First-principles data

* monoclinic zirconium dioxide, Ge–Nb complex (Ge_Zr–Nb_Zr), charge -1, atom: Nb with 7 O at 1.92 to 2.30 Å, part of the defect: r2SCAN ΔSCF (remark: such values missed their lab check, which had only other elements) initial-state Nb 3d binding-energy shift with respect to the Nb_Zr defect with charge +1 -0.54 eV